First-principles data

With G0W0@r2SCAN, we obtain for Ni₃CsGe₃ (P3̄m1) (start: r²SCAN) a Z(E_F) from r2SCAN-based G0W0 of 0.62, a Fermi-level band narrowing in r2SCAN-based single-shot GW of 23 % and a G0W0 occupied bandwidth (r2SCAN starting point) of 13.06 eV.

With G0W0@r2SCAN, we obtain for Au₃Ca₈Si₁₂ (Amm2) (start: r²SCAN) a Z(E_F) from r2SCAN-based G0W0 of 0.70, a Fermi-level band narrowing in r2SCAN-based single-shot GW of -11 % and a G0W0 occupied bandwidth (r2SCAN starting point) of 8.53 eV.